DFT results

Task: estimate the HSE06 result for Sc$_6$Rh$_5$Ge(001) surface (No. 71) (slab thickness = 6.8 Å) (remark: doubtful: it includes the strain energy of another functional's geometry).
Answer: surface energy σ 1.63 J m-2

Task: estimate the r2SCAN result for KHfO$_3$(001) surface (No. 15) (slab thickness = 8.3 Å).
Answer: surface energy σ 1.04 J m-2

Task: estimate the HSE06 result for PtNi$_2$Si$_3$(11-20) surface (No. 160) (slab thickness = 3.7 Å) (remark: doubtful: it includes the strain energy of another functional's geometry).
Answer: surface energy σ 1.38 J m-2

Q: What does r2SCAN+D3(BJ)-ATM give for SrRuSb$_2$(100) surface (No. 129) (slab thickness = 4.4 Å)?
A: The surface energy σ is 0.89 J m-2.

Q: What does r2SCAN give for InAl$_4$PAs$_4$(010) surface (No. 8) (slab thickness = 6.1 Å)?
A: The surface energy σ is 0.87 J m-2.

Q: What does HSE06 give for the (010) surface of Ca2ScOsO6 (P21/c) (11.2 Å film) (remark: not the ground state)?
A: The surface energy σ is 1.49 J m-2.

Task: estimate the r2SCAN+SOC result for the (100) facet of platinum dibismuthide (PtBi$_2$) (No. 58) (slab thickness = 11.2 Å) (remark: doubtful: it includes the strain energy of another functional's geometry).
Answer: surface energy σ 0.97 J m-2

Task: estimate the HSE06 result for the (001) facet of magnesium orthogermanate (Mg$_2$GeO$_4$) (No. 70) (slab thickness = 5.4 Å).
Answer: surface energy σ 0.99 J m-2